Calculated properties

Formula; Space group; System; Theory; Mean radial shift ⟨Δr⟩ of the defect's first neighbours (negative if inward) [Å]; Largest host-atom relaxation distance [Å]
Mo2CoAl intermetallic; F-43m; neutral vacancy on the molybdenum sublattice (V_Mo) (next to 4 Co and 4 Mo), 32-atom cell; GGA-PBE; -0.050; 0.215